Calculated properties

Within r2SCAN, Si on C's site at the Si core of the 90° Shockley partial in CSi (space group F-43m) (Burgers vector 1/6⟨112⟩, line along ⟨110⟩, glide plane (111), core structure: glide set, with the double-period reconstruction, one defect per 12.3 Å of line) (remark: this method missed its lab check in Si) is found to have a binding energy to the dislocation (positive = attractive) at a Fermi level 0.52 eV above the VBM of 2.78 eV and a binding energy to the dislocation (positive = attractive) at a Fermi level 1.72 eV above the VBM of 2.34 eV. Within dielectric-dependent r²SCAN hybrid on r²SCAN geometries, the P vacancy sitting at the In core of a Lomer edge dislocation in indium phosphide InP (space group F-43m) (Burgers vector 1/2⟨110⟩, line along ⟨110⟩, glide plane (001), core structure: 5/7 ring, one defect per 16.7 Å of line) (remark: the same calculation in r2SCAN missed its lab check in Si; includes the potential of a charged line, which depends on the cell; the crystal between the cell's cores is strongly sheared) is found to have a defect–dislocation interaction energy at defect charge q = +1, with attraction counted as positive of 2.05 eV.